Task: estimate the HISS result for interstitial H near the interface of SiO2 on Si0.75Ge0.25(110) strained to Si (0.2 Å into the Si0.75Ge0.25 from interface 1, bonded to 1 Si at charge +1, bonded to 1 Si at charge -1) (remark: one site in one model; a metastable level in HSE06; its rebonding leaves an atom further out short of a bond; its depth differs with its charge; the same calculation in HSE06 missed its lab check).
Answer: transition level above valence band of Si0.75Ge0.25 (0/-1) 0.56 eV

Task: estimate the HSE06 result for W on Si's site near the interface of pseudomorphic Si0.75Ge0.25 on Si(001) (2.1 Å into the Si0.75Ge0.25 from interface 1, at a site bonded to 4 Si) (remark: one site in one model).
Answer: transition level above valence band of Si0.75Ge0.25 (0/-1) 0.80 eV, transition level below conduction band of Si0.75Ge0.25 (0/-1) 0.11 eV, transition level above valence band of Si (0/-1) 1.06 eV and transition level below conduction band of Si (0/-1) 0.06 eV

Q: What does HSE06 give for interstitial germanium near the interface of a HfO2/SiO2 stack on Si0.75Ge0.25(001) strained to the Si lattice (0.9 Å into the Si0.75Ge0.25 from interface 4, the lower (001) face of Si0.75Ge0.25 against SiO2, bonded to 3 O at charge +2, bonded to 2 Si at charge -1) (remark: one site in one model; one charge is only metastable; this method missed its lab check)?
A: The transition level above valence band of Si0.75Ge0.25 (0/-1) is 1.69 eV, the transition level below conduction band of Si0.75Ge0.25 (0/-1) is -0.78 eV, the transition level above valence band of amorphous HfO2 (0/-1) is 5.19 eV, the transition level below conduction band of amorphous HfO2 (0/-1) is 0.36 eV, the transition level above valence band of amorphous SiO2 (0/-1) is 5.76 eV and the transition level below conduction band of amorphous SiO2 (0/-1) is 1.71 eV.